PET-OMAD-S (machine-learned potential) run on ordered Zr0.5Ti1.5Ge [Fmm2] finished: polycrystalline shear modulus in the Voigt-Reuss-Hill approximation = 55.07 GPa, Young's modulus (Voigt–Reuss–Hill average) = 143.5 GPa, single-crystal elastic constant C11 = 153.7 GPa, single-crystal elastic constant C12 = 117.9 GPa, single-crystal elastic constant C13 = 76.54 GPa, single-crystal elastic constant C33 = 248.4 GPa
r²SCAN run on Al3Ga2P5 [Imm2] finished: polycrystalline shear modulus in the Voigt-Reuss-Hill approximation = 54.41 GPa, Young's modulus (Voigt–Reuss–Hill average) = 135.8 GPa, VRH Poisson's ratio = 0.248, Vickers hardness predicted by an empirical model = 8.216 GPa, longitudinal sound velocity v_l (polycrystalline) = 7.290 km s⁻¹, polycrystalline transverse sound velocity = 4.220 km s⁻¹
SevenNet-0 (machine-learned potential) run on intermetallic LiCu2Ag2Zn4 [Immm] finished: polycrystalline shear modulus in the Voigt-Reuss-Hill approximation = 13.51 GPa, Young's modulus (Voigt–Reuss–Hill average) = 38.37 GPa, Γ-point frequency of the computational cell's topmost phonon branch = 334.8 cm⁻¹, mixing energy relative to LiAg4Zn4 and LiCu4Zn4 in the I4/mmm structure = 21.69 meV/atom, VRH Poisson's ratio = 0.420, longitudinal sound velocity v_l (polycrystalline) = 3.571 km s⁻¹
SevenNet-l3i5 (machine-learned potential) run on intermetallic TiNbVSn [F-43m] finished: polycrystalline shear modulus in the Voigt-Reuss-Hill approximation = 21.03 GPa, Young's modulus (Voigt–Reuss–Hill average) = 60.05 GPa, single-crystal elastic constant C11 = 145.4 GPa, single-crystal elastic constant C12 = 135.5 GPa, single-crystal elastic constant C44 = 48.89 GPa, VRH Poisson's ratio = 0.428
PET-OMat-S (machine-learned potential) run on intermetallic Nb3Cr [C2/m] finished: polycrystalline shear modulus in the Voigt-Reuss-Hill approximation = 24.47 GPa, Young's modulus (Voigt–Reuss–Hill average) = 70.29 GPa, VRH Poisson's ratio = 0.436, longitudinal sound velocity v_l (polycrystalline) = 5.123 km s⁻¹, polycrystalline transverse sound velocity = 1.724 km s⁻¹, Debye temperature derived from elastic moduli = 228.5 K
r²SCAN run on La3MnGaS7 [P63] (remark: not the ground state) finished: polycrystalline shear modulus in the Voigt-Reuss-Hill approximation = 29.32 GPa, Young's modulus (Voigt–Reuss–Hill average) = 75.28 GPa, single-crystal elastic constant C11 = 107.0 GPa, single-crystal elastic constant C12 = 35.54 GPa, single-crystal elastic constant C13 = 46.34 GPa, single-crystal elastic constant C33 = 64.23 GPa
EAM (force field) run on intermetallic Pt5PdCu4 [P4/mmm] finished: polycrystalline shear modulus in the Voigt-Reuss-Hill approximation = 55.50 GPa, Young's modulus (Voigt–Reuss–Hill average) = 152.8 GPa, single-crystal elastic constant C11 = 305.6 GPa, single-crystal elastic constant C12 = 148.8 GPa, single-crystal elastic constant C13 = 186.8 GPa, single-crystal elastic constant C33 = 221.4 GPa
PET-OMat-S (machine-learned potential) run on intermetallic Sc4ZrAg5 [P4/mmm] finished: polycrystalline shear modulus in the Voigt-Reuss-Hill approximation = 24.00 GPa, Young's modulus (Voigt–Reuss–Hill average) = 65.62 GPa, single-crystal elastic constant C11 = 95.40 GPa, single-crystal elastic constant C12 = 74.35 GPa, single-crystal elastic constant C13 = 76.10 GPa, single-crystal elastic constant C33 = 95.66 GPa